[r2SCAN+rVV10] polonium monosulfide (#1): interlayer spacing in the crystal = 3.96 Å, closest interlayer contact distance = 3.35 Å
[r2SCAN+rVV10] Ca(NH₃)(H₅BN)₂ (#14): interlayer spacing in the crystal = 8.96 Å, closest interlayer contact distance = 2.01 Å
[r2SCAN+rVV10] SnTaS4 (C2/m): interlayer spacing in the crystal = 5.77 Å, closest interlayer contact distance = 3.52 Å
[r2SCAN+rVV10] TlIrOCl₄ (#12): interlayer spacing in the crystal = 5.60 Å, closest interlayer contact distance = 3.40 Å